DFT results

| Crystal | Symmetry | Theory | Remark | LiN3–NaN3 mixing energy (C2/m endmembers as reference) [meV/atom] |
|---|---|---|---|---|
| monoclinic NaLi2N9 | #12 | hybrid DFT (HSE06) | doubtful: it includes the strain energy of another functional's geometry | 8.105 |